Y-Cu-Au compound Y3Cu2Au (P4/mmm, tetragonal) by r2SCAN meta-GGA => DOS at E_F with SOC 0.54 per eV per atom
Co2Pd5Pt5 (C2/m) by r2SCAN meta-GGA => DOS at E_F with SOC 1.01 per eV per atom
strontium platinum germanide SrPtGe (P-6m2, hexagonal) by r2SCAN meta-GGA => DOS at E_F with SOC 0.72 per eV per atom
Y6CTe3Se2 (C2/m) by r²SCAN+rVV10 => DOS at E_F with SOC 0.40 per eV per atom
Co3GaSn5 (C2/m) by r2SCAN meta-GGA => DOS at E_F with SOC 0.23 per eV per atom
lanthanum platinum selenide La2PtSe (R-3m, rhombohedral) by r²SCAN+rVV10 => DOS at E_F with SOC 0.33 per eV per atom
scandium hafnium nitride ScHf5N6 (C2/m, monoclinic) by r2SCAN meta-GGA => DOS at E_F with SOC 0.27 per eV per atom, binding energy per atom relative to free atoms (SOC included) 7.20 eV/atom
Rb2Te2Se3 (C2/m) by r²SCAN+rVV10 => DOS at E_F with SOC 0.29 per eV per atom
Ti2Fe2IrPtAl2 (P-4m2, tetragonal) by r2SCAN meta-GGA => DOS at E_F with SOC 0.24 per eV per atom, binding energy per atom relative to free atoms (SOC included) 5.41 eV/atom
Pd4Cu3Sb2 (C2/m) by r2SCAN meta-GGA => DOS at E_F with SOC 0.39 per eV per atom
ScHfIn (I4mm) by r2SCAN meta-GGA => DOS at E_F with SOC 0.64 per eV per atom
Hf-Fe-Al compound HfFeAl (P-62m, hexagonal) by r2SCAN meta-GGA => DOS at E_F with SOC 0.87 per eV per atom, binding energy per atom relative to free atoms (SOC included) 5.02 eV/atom